First-principles data

gaseous [Ga(CF3)3]2 was studied in PBE0-D3(BJ), where its dipole moment equals 0.77 D, its HOMO energy equals -9.38 eV, its theoretical HOMO-LUMO gap equals 7.13 eV, its zero-point energy equals 216.5 kJ/mol, its standard entropy at 298 K equals 809 J/(mol K) and its harmonic wavenumber of the strongest infrared band equals 1128 cm-1.
Within optB88-vdW//rev-vdW-DF2, the surface reaction cyclo[C(CH<sub>2</sub>CH<sub>3</sub>)(O)CHCCHCH](ads) → cyclo[C(CH<sub>2</sub>CH<sub>3</sub>)(O)CCCHCH](ads) + H(ads) on Rh(211) (remark: the same calculation in rev-vdW-DF2 missed its lab check) is found to have an activation barrier from the adsorbed reactant of 0.61 eV.
the reaction RuH(PF3)3* → Ru(PF3)3* + H* on Al-terminated RuAl(100) was studied in r²SCAN+rVV10//rev-vdW-DF2 (remark: the same calculation in rev-vdW-DF2 missed its lab check), where its activation barrier from the adsorbed reactant equals 0.67 eV.
gaseous 2-C5F8 (name: octafluoro-2-pentyne) was studied in binary-encounter-Bethe (BEB) theory on Hartree-Fock orbitals with an ωB97M-V threshold (remark: not checked against measurements), where its electron energy at the peak of the ionization cross section equals 118 eV.
Within a collision-limit estimate on r²SCAN-D4//PBE0-D3(BJ), the gas-phase reaction Co(CO)2(NO)(OH2) → Co(CO)2(NO) + H2O (remark: not checked against measurements; the program warned about an electronic state) is found to have a log10 of an upper bound on the high-pressure rate constant in s⁻¹ (200 °C) of 10.3, a log10 of an upper bound on the high-pressure rate constant in s⁻¹ (300 °C) of 11.5 and a log10 of an upper bound on the high-pressure rate constant in s⁻¹ (400 °C) of 12.3.
Within LAK with a full core hole on r²SCAN geometries, an O atom (neighbours Ga at 1.82 Å (which has 4 O), In at 2.23 Å (6 O), In at 2.24 Å (5 O), Zn at 2.44 Å (5 O)) in amorphous 2:1:1 indium-gallium-zinc oxide (quenched sample no. 2, free of defects, convolved with a 1 eV broadening function, energies calibrated on the observed peak of ZnO) (remark: not checked against measurements; a learned potential made the glass) is found to have a peak cross-section of the O K-edge absorption (1st of 2 peaks) of 1.04 Mb and a peak cross-section of the O K-edge absorption (2nd of 2 peaks) of 0.70 Mb.
Within HSE06 on r²SCAN geometries, an O atom (bonded to 4 Zn; 2.89 Å from the defect) at an O vacancy holding one H (charge -1; as H on metal; the missing O was bonded to 4 Zn; nearest metals Zn at 1.7 Å, Zn at 2.1 Å, Zn at 2.2 Å, Zn at 2.7 Å and Ga at 3.1 Å) in amorphous Ga-Zn oxide (Ga:Zn = 1:5) (remark: such values missed their lab check; a learned potential made the glass; it may ionize in a larger cell; metals trap two of the electrons, and in HSE06 such forms are almost never as stable as charge +1) is found to have a quadrupole coupling C_Q of ¹⁷O of 2.75 MHz.
Within PBE0-D3(BJ)//ωB97X-D3(BJ), the B(OH) + O⁺ + 2e⁻ channel in the electron ionization of gas-phase BO(OH) (remark: not checked against measurements) is found to have a thermochemical threshold energy at 0 K of 21.54 eV.
the gas-phase dissociative ionization e⁻ + SiMe2(CF3) → SiMe2 + CF3⁺ + 2 e⁻ was studied in PBE0-D3(BJ)//ωB97X-D3(BJ) (remark: not checked against measurements), where its thermochemical threshold energy at 0 K equals 11.83 eV.
Within DD-RSH-CAM, Ge on In's site in zinc-blende InSb in F-43m (remark: this method missed its lab check) is found to have a highest stable charge of 1 e and a lowest stable charge of 0.00 e.
Within DFT (r2SCAN), monoclinic ZrO<sub>2</sub> with a (-211) twin boundary (remark: not checked against measurements) is found to have a work of cleaving the perfect crystal on the boundary's planes of 2.89 J/m².
the reaction of MoO<sub>2</sub>Br<sub>2</sub> with HCOOH to form MoO<sub>2</sub>(HCOO)Br and HBr in the gas phase was studied in ωB97X-D3(BJ), where its activation entropy at 298 K and 1 bar (from separated reactants, singlet path) equals -170.6 J/(mol K) and its zero-point contribution to the activation enthalpy (from separated reactants, singlet path) equals -8.4 kJ/mol.
the reaction SiI2OC(CH3)(CHC(CH3)(O))* → acac* + SiI2* on Si-terminated IrSi(011) (axes b < a < c) (acac: acetylacetonate) was studied in rev-vdW-DF2, where its O-Si distance in the transition state (breaking bond) equals 2.17 Å, its magnitude of the transition state's imaginary frequency (rigid slab) equals 140 cm-1, its net Bader charge on the adsorbate in the transition state equals -0.12 e and its zero-point correction to the forward barrier equals -0.03 eV.
Within rev-vdW-DF2, COH adsorbed on Al/Co-terminated CoAl(110) (remark: this method missed its lab check) is found to have a formation energy (against CH4(g), H2O(g) and H2(g)) of 0.99 eV.
Within PW6B95-D3(BJ)//ωB97X-D3(BJ), the gas-phase reaction Si(CH3)3(OCH3) + HOSiH2OSiH2OH → Si(CH3)3(OSiH2OSiH2OH) + CH3OH (second reactant: a molecular model of a pair of neighbouring silanols; surface modeled: silica) (remark: not checked against measurements) is found to have a reaction enthalpy at 298 K of -25.8 kJ/mol.
a missing nickel atom on the L12 Ni<sub>3</sub>Si(110) surface terminated by both nickel and silicon (non-reconstructed surface, lowest-γ termination) was studied in RPBE (remark: not checked against measurements; uses lower magnetic states in which it wasn't relaxed), where its effective formation energy (against the bulk, stoichiometric crystal at 300 °C) equals 0.40 eV.
Within PBE0-D3(BJ)//ωB97X-D3(BJ), the electron-impact fragmentation of SnH<sub>3</sub>I gas into the cation SnH<sub>3</sub>⁺ and the atomic anion I⁻ (remark: not checked against measurements) is found to have a thermochemical threshold energy at 0 K of 7.44 eV.
a free-standing (001) slab of polar orthorhombic (Pca21) HfO<sub>2</sub> with 6 cation layers (polar axis c, in-plane lattice relaxed, with areas as cut, with 1 × (OH⁻ added on the positive face and H⁺ added on the negative face) per 26 Å² cell) was studied in one-shot HSE06 on r²SCAN+rVV10 orbitals and geometries (remark: not checked against measurements; sensitive to the arrangement of H; the k-mesh can miss a band edge), where its electron affinity (from the bulk band edge, polarization's positive face) equals 1.36 eV and its electron affinity (from the bulk band edge, polarization's negative face) equals 1.23 eV.
Within LAK on r²SCAN geometries, an O atom (bonded to 2 Ga and 1 Zn; 3.41 Å from the defect) at an O vacancy holding one H (charge +1; as H on metal; the missing O was bonded to 2 In, 1 Ga and 1 Zn; nearest metals In at 2.1 Å, Zn at 2.2 Å, Ga at 2.2 Å, In at 2.8 Å and Ga at 3.3 Å) in amorphous InGaZnO<sub>4</sub> generated with a cooling rate of 3 K/ps (remark: such values missed their lab check; a learned potential made the glass; includes a lasting rearrangement of the glass) is found to have a quadrupole coupling C_Q of ¹⁷O of -4.84 MHz.
the Ga + Cd system (two neutral atoms in free space) (most stable electronic state found within the spin-unrestricted approach) was studied in scalar-relativistic r²SCAN, where its expectation value of S² (0.3 Å apart) equals 0.83, its expectation value of S² (0.35 Å apart) equals 0.75, its expectation value of S² (0.4 Å apart) equals 0.75, its expectation value of S² (0.45 Å apart) equals 0.76, its expectation value of S² (0.5 Å apart) equals 0.76 and its expectation value of S² (0.6 Å apart) equals 0.76.
Within B3LYP-D4/C-PCM, aqueous Si(OSiH3)(OH)2-F (before any attack on the bond shown by the dash) is found to have a Si-F distance (bond to the leaving group) of 1.611 Å.
Within r²SCAN molecular dynamics, the recoil ejection of CH3 from the surface of amorphous SiO2 with 2.1 OSiMe3 and 2.1 OH per nm² (single trajectory, recoil energy 4.962 eV, whole CH<sub>3</sub> group kicked along the outward surface normal, 1 C–Si bond to the surface, group's C atom 0.92 Å below the topmost atom, 1.45 nm² cell, 0 K) (remark: a learned potential made the glass) is found to have a force pulling the CH3 back (at 6.7 fs) of 2.94 eV/Å, a force pulling the CH3 back (at 14.48 fs) of 2.86 eV/Å, a force pulling the CH3 back (at 25.83 fs) of 2.16 eV/Å, a force pulling the CH3 back (at 40.74 fs) of 0.83 eV/Å and a force pulling the CH3 back (at 63.24 fs) of 0.38 eV/Å.
A Hf atom (bonded to 3 N and 5 C) of intact adsorbed HfCp(NMe2)3 on bare Ru(0001) (coverage 0.99 per nm²) was studied in r²SCAN ΔSCF on r²SCAN+rVV10 geometries (remark: not checked against measurements; less sure for a transition metal in a compound), where its core-level Hf 4f7/2 binding-energy shift (relative to Hf bonded to 3 N and 5 C in gaseous HfCp(NMe2)3, after adding the adsorbate-free surface's work function) equals 0.46 eV, its initial-state part of the Hf 4f7/2 shift (relative to Hf bonded to 3 N and 5 C in gaseous HfCp(NMe2)3, after adding the adsorbate-free surface's work function) equals 2.86 eV and its final-state (screening) part of the Hf 4f7/2 shift (relative to Hf bonded to 3 N and 5 C in gaseous HfCp(NMe2)3, after adding the adsorbate-free surface's work function) equals -2.40 eV.
Within DFT (PBEsol), layered hexagonal phase of AlN with a gadolinium cation fraction of 16.7%, constrained to stay flat (stress-free, Al<sub>40</sub>Gd<sub>8</sub>N<sub>48</sub> SQS supercell, one configuration) (remark: the same calculation in HSE06 missed its lab check; 4f levels left out) is found to have a theoretical band gap (counting any defect levels) of 2.16 eV.